Computed values

Formula & Space group & Method & Result \\
\hline
CuFeI2Br2 & P1 & r2SCAN+U+rVV10 & main component Vzz of the EFG tensor at Cu -1.07 ×10²¹ V/m²; Cu-site field-gradient asymmetry parameter 0.13; unsigned quadrupole coupling constant (QCC) of Cu 5.68 MHz; max. NQR freq. (Cu) 2.85 MHz; main component Vzz of the EFG tensor at Fe 1.51 ×10²¹ V/m²; Fe-site field-gradient asymmetry parameter 0.17 \\
trigonal Ag₈AuF₆ & P3̄ & DFT (r2SCAN) & main component Vzz of the EFG tensor at F 2.55 ×10²¹ V/m²; F-site field-gradient asymmetry parameter 0.77 \\
tetragonal Cs₄OBr₂ & I4/mmm & r2SCAN+rVV10 & main component Vzz of the EFG tensor at O 1.09 ×10²¹ V/m²; O-site field-gradient asymmetry parameter 0.00; unsigned quadrupole coupling constant (QCC) of O 0.675 MHz; max. NQR freq. (O) 0.202 MHz; main component Vzz of the EFG tensor at Br -2.88 ×10²¹ V/m²; Br-site field-gradient asymmetry parameter 0.00 \\
monoclinic Au(AsF₆)F & P2₁/c & r2SCAN+rVV10 & main component Vzz of the EFG tensor at As -4.37 ×10²¹ V/m²; As-site field-gradient asymmetry parameter 0.38; unsigned quadrupole coupling constant (QCC) of As 32.9 MHz; max. NQR freq. (As) 16.8 MHz \\
tetragonal Sc₄Pt₅Cu & P4/mmm & DFT (r2SCAN) & main component Vzz of the EFG tensor at Cu 5.30 ×10²¹ V/m²; Cu-site field-gradient asymmetry parameter 0.00; unsigned quadrupole coupling constant (QCC) of Cu 28.2 MHz; max. NQR freq. (Cu) 14.1 MHz \\
hexagonal La₃AgGeSe₇ & P6₃ & r2SCAN+rVV10 & main component Vzz of the EFG tensor at Ge -2.00 ×10²¹ V/m²; Ge-site field-gradient asymmetry parameter 0.00; unsigned quadrupole coupling constant (QCC) of Ge 9.46 MHz; max. NQR freq. (Ge) 1.58 MHz \\
rhombohedral YZr₆Sn₄ & R3̄m & DFT (r2SCAN) & main component Vzz of the EFG tensor at Y -6.33 ×10²¹ V/m²; Y-site field-gradient asymmetry parameter 0.00; main component Vzz of the EFG tensor at Zr -3.20 ×10²¹ V/m²; Zr-site field-gradient asymmetry parameter 0.32; unsigned quadrupole coupling constant (QCC) of Zr 13.6 MHz; max. NQR freq. (Zr) 4.00 MHz \\
orthorhombic Ti₂Sb & Pnma & DFT (r2SCAN) & main component Vzz of the EFG tensor at Sb 4.91 ×10²¹ V/m²; Sb-site field-gradient asymmetry parameter 0.69; unsigned quadrupole coupling constant (QCC) of Sb 64.5 MHz; max. NQR freq. (Sb) 18.0 MHz \\
monoclinic RbAgHfTe₃ & P2₁/m & r2SCAN+rVV10 & main component Vzz of the EFG tensor at Hf -10.7 ×10²¹ V/m²; Hf-site field-gradient asymmetry parameter 0.18; unsigned quadrupole coupling constant (QCC) of Hf 869 MHz; max. NQR freq. (Hf) 186 MHz \\
cubic LaCo₄Sn₁₂ & Im3̄ & DFT (r2SCAN) & main component Vzz of the EFG tensor at La -0.12 ×10²¹ V/m²; La-site field-gradient asymmetry parameter 0.49; unsigned quadrupole coupling constant (QCC) of La 0.622 MHz; max. NQR freq. (La) 0.130 MHz; main component Vzz of the EFG tensor at Co 5.27 ×10²¹ V/m²; Co-site field-gradient asymmetry parameter 0.35 \\
orthorhombic GaGeAt & Cmcm & r2SCAN+rVV10 & main component Vzz of the EFG tensor at Ga -15.3 ×10²¹ V/m²; Ga-site field-gradient asymmetry parameter 0.43; unsigned quadrupole coupling constant (QCC) of Ga 63.2 MHz; max. NQR freq. (Ga) 32.6 MHz; main component Vzz of the EFG tensor at Ge -3.30 ×10²¹ V/m²; Ge-site field-gradient asymmetry parameter 0.46 \\
tetragonal Ti₄Ru₅Al & P4/mmm & DFT (r2SCAN) & main component Vzz of the EFG tensor at Al -0.91 ×10²¹ V/m²; Al-site field-gradient asymmetry parameter 0.00; unsigned quadrupole coupling constant (QCC) of Al 3.24 MHz; max. NQR freq. (Al) 0.972 MHz \\